Simulation summary

gas-phase ligand-exchange TS for W(CH3)6 + AlH3 → WH(CH3)5 + AlH2(CH3), step 1 of the 2-step singlet mechanism / ωB97X-V / length of the W–C bond that is cleaved in the reaction: 2.18 Å / W-C Mayer bond order (bond broken by the reaction): 0.96 / length of the Al–H bond that is cleaved in the reaction: 1.59 Å / Al-H Mayer bond order (bond broken by the reaction): 0.86 / separation of the tungsten and hydrogen atoms between which the reaction forms a bond: 3.07 Å / bond order (Mayer) of the W–H bond formed on going from reactants to products: 0.12
gas-phase ligand-exchange TS for WH(CH3)5 + AlH3 → WH2(CH3)4 + AlH2(CH3), singlet-state reaction / ωB97X-D3(BJ) / breaking W–C bond length: 2.27 Å / MBO of the breaking W–C bond: 0.84 / breaking Al–H bond length: 1.71 Å / MBO of the breaking Al–H bond: 0.39 / d(W–H) of the forming bond: 1.81 Å / Mayer bond order of the forming W-H bond: 0.53